DFT results

[rev-vdW-DF2] the reaction MoCp(NO)* → Mo(NO)* + (Cp)* on Mo(111) (remark: a reactant or product has no intact minimum): d(Mo–C) at the transition state for the bond being cleaved = 3.14 Å, abs(ν_imag) at the TS, rigid slab = 104 cm-1, net QTAIM charge on the adsorbate in the transition state = -1.71 e